Task: estimate the r²SCAN result for Au₆GeMg (P4/mmm, no. 123).
Answer: interband ε2 (3 eV) 10 and interband ε2 (5 eV) 5.8

Q: What does r²SCAN give for Nb₅Rh₂V (P4̄m2, no. 115)?
A: The interband ε2 (0.5 eV) is 110, the interband ε2 (0.75 eV) is 85, the interband ε2 (1 eV) is 61, the interband ε2 (1.25 eV) is 56, the interband ε2 (1.5 eV) is 54 and the interband ε2 (2 eV) is 39.